Simulation summary

crystal; space group; method; remark; ΔE_mix vs. P1 Ge4RuP4 and P1 Sn4RuP4 [meV/atom]
SnGe3RuP4; P1; PBEsol0; doubtful: it includes the strain energy of another functional's geometry; 33.73